{"formula": "BiVO4 (bismuth vanadate)", "sg": "C2", "case": "(100) facet, 6.3 Å slab", "xc": "GGA-PBEsol", "surface energy [J/m2]": 0.36}
{"formula": "V3Mo2Cr4 intermetallic", "sg": "P-3m1", "case": "(10-10) facet, 14.4 Å slab", "xc": "r2SCAN meta-GGA", "surface energy [J/m2]": 3.48}
{"formula": "Zn2SeTe", "sg": "I-42d", "case": "(110) facet, 14.5 Å slab", "xc": "r2SCAN meta-GGA", "surface energy [J/m2]": 0.36}
{"formula": "FeCo5 intermetallic", "sg": "P4/mmm", "case": "(101) facet, 14.3 Å slab", "xc": "MACE-MPA-0 (machine-learned potential)", "surface energy [J/m2]": 2.44}
{"formula": "ZnInPS", "sg": "R3m", "case": "(11-20) facet, 12.0 Å slab", "xc": "PET-MAD-S 1.6 (machine-learned potential)", "surface energy [J/m2]": 0.55}
{"formula": "ZnAlAsS", "sg": "R3m", "case": "(11-20) facet, 5.9 Å slab", "xc": "r2SCAN+rVV10", "remark": "doubtful: it includes the strain energy of another functional's geometry", "surface energy [J/m2]": 0.83}
{"formula": "CaScTiPt2 intermetallic", "sg": "I-4m2", "case": "(100) facet, 8.7 Å slab", "xc": "SevenNet-0 (machine-learned potential)", "surface energy [J/m2]": 0.85}
{"formula": "Ir8Pt intermetallic", "sg": "I4/mmm", "case": "(101) facet, 3.5 Å slab", "xc": "r2SCAN meta-GGA", "surface energy [J/m2]": 2.86}
{"formula": "NbCo2Cu intermetallic", "sg": "Fm-3m", "case": "(110) facet, 8.2 Å slab", "xc": "HSE06 hybrid DFT", "remark": "doubtful: it includes the strain energy of another functional's geometry", "surface energy [J/m2]": 2.73}
{"formula": "TaFe2Pt intermetallic", "sg": "I-4m2", "case": "(100) facet, 3.7 Å slab", "xc": "optB88-vdW", "remark": "doubtful: it includes the strain energy of another functional's geometry", "surface energy [J/m2]": 2.86}
{"formula": "Ta3Nb2Au intermetallic", "sg": "P4/mmm", "case": "(110) facet, 9.4 Å slab", "xc": "GGA-PBEsol", "surface energy [J/m2]": 2.38}
{"formula": "platinum silicide (PtSi2)", "sg": "Pnnm", "case": "(010) facet, 12.0 Å slab", "xc": "r2SCAN meta-GGA", "surface energy [J/m2]": 1.45}
{"formula": "Ir2CuZn intermetallic", "sg": "P4mm", "case": "(110) facet, 3.8 Å slab", "xc": "DFT-LDA", "remark": "doubtful: it includes the strain energy of another functional's geometry", "surface energy [J/m2]": 3.17}
{"formula": "Hf5C4N", "sg": "C2/m", "case": "(100) surface, 4.7 Å film", "xc": "BEEF-vdW", "remark": "doubtful: it includes the strain energy of another functional's geometry", "surface energy [J/m2]": 4.20}
{"formula": "Au5Ag6Ga intermetallic", "sg": "Immm", "case": "(001) facet, 11.9 Å slab", "xc": "HSE06 hybrid DFT", "remark": "doubtful: it includes the strain energy of another functional's geometry", "surface energy [J/m2]": 0.89}
{"formula": "beryllium mercury sulfide (BeHgS2)", "sg": "I-42d", "case": "(110) facet, 3.8 Å slab", "xc": "GGA-PBEsol", "surface energy [J/m2]": 0.36}
{"formula": "Rb2CrCl4 (rubidium tetrachlorochromate(II))", "sg": "I4/mmm", "case": "(100) facet, 5.0 Å slab", "xc": "HSE12s", "remark": "doubtful: it includes the strain energy of another functional's geometry", "surface energy [J/m2]": 0.12}
{"formula": "MgCdS2", "sg": "Pmmn", "case": "(010) surface, 7.9 Å film", "xc": "WC", "remark": "doubtful: it includes the strain energy of another functional's geometry", "surface energy [J/m2]": 0.54}
{"formula": "Pt2Au intermetallic", "sg": "I4/mmm", "case": "(110) facet, 7.9 Å slab", "xc": "GGA-PBEsol", "surface energy [J/m2]": 1.88}
{"formula": "sodium thallium iodide (Na4TlI5)", "sg": "Immm", "case": "(010) facet, 13.2 Å slab", "xc": "r2SCAN meta-GGA", "surface energy [J/m2]": 0.10}
{"formula": "Fe2Pd8Ag", "sg": "C2/m", "case": "(100) surface, 13.2 Å film", "xc": "MACE-MPA-0 (machine-learned potential)", "surface energy [J/m2]": 1.75}
{"formula": "Pt3Ni7 intermetallic", "sg": "C2/m", "case": "(100) facet, 12.8 Å slab", "xc": "r2SCAN meta-GGA", "surface energy [J/m2]": 2.19}
{"formula": "barium nickel tin germanide (BaNiSnGe2)", "sg": "I4mm", "case": "(100) facet, 6.9 Å slab", "xc": "r2SCAN meta-GGA", "surface energy [J/m2]": 0.70}
{"formula": "Ta6W5Al intermetallic", "sg": "Immm", "case": "(001) facet, 6.8 Å slab", "xc": "GGA-PBEsol", "surface energy [J/m2]": 3.24}
{"formula": "RuCo3Cu", "sg": "R3m", "case": "(11-20) surface, 5.1 Å film", "xc": "GGA-PBEsol", "surface energy [J/m2]": 2.64}
{"formula": "TiCoNi4Al4", "sg": "Cm", "case": "(010) surface, 8.1 Å film", "xc": "SevenNet-l3i5 (machine-learned potential)", "surface energy [J/m2]": 1.62}
{"formula": "barium strontium germanide (BaSrGe3)", "sg": "Cmcm", "case": "(001) facet, 10.5 Å slab", "xc": "HISS", "remark": "doubtful: it includes the strain energy of another functional's geometry", "surface energy [J/m2]": 0.48}
{"formula": "LuZn2", "sg": "Imma", "case": "(110) surface, 3.7 Å film", "xc": "PET-OMAD-S (machine-learned potential)", "surface energy [J/m2]": 1.41}
{"formula": "GaSiO3", "sg": "P-31m", "case": "(11-20) surface, 9.4 Å film", "xc": "vdW-DF2", "remark": "doubtful: it includes the strain energy of another functional's geometry", "surface energy [J/m2]": 1.03}
{"formula": "Mg2Pb3S3Se2", "sg": "R-3m", "case": "(11-20) facet, 8.0 Å slab", "xc": "r2SCAN meta-GGA", "surface energy [J/m2]": 0.32}
{"formula": "PtPd3 intermetallic", "sg": "P-6m2", "case": "(11-20) facet, 6.8 Å slab", "xc": "SevenNet-0 (machine-learned potential)", "surface energy [J/m2]": 1.56}
{"formula": "silver tin telluride (Ag2SnTe3)", "sg": "Cmc2_1", "case": "(100) facet, 20.2 Å slab", "xc": "r2SCAN meta-GGA", "surface energy [J/m2]": 0.16}